* tetragonal Ag2InGaSe4 (I-4, no. 82), substitutional Er impurity at the Ag site, site 2a at 0 0 0, in the growth that favours it most: r²SCAN+rVV10 with HSE06 band edges (remark: further charges may be stable) defect formation energy ΔH_D,q (q = +2, E_F = E_V) 0.31 eV, defect formation energy ΔH_D,q (q = +1, E_F = E_V) 1.45 eV, defect formation energy ΔH_D,q (q = 0, E_F = E_V) 2.62 eV
* alpha-magnesium antimonide, substitutional Fe impurity at the Mg site, site 2d at 1/3 2/3 0.37, in the growth that favours it most: r²SCAN+rVV10 with HSE06 band edges (remark: further charges may be stable) defect formation energy ΔH_D,q (q = +1, E_F = E_V) 1.04 eV, defect formation energy ΔH_D,q (q = 0, E_F = E_V) 1.12 eV, defect formation energy ΔH_D,q (q = -1, E_F = E_V) 1.64 eV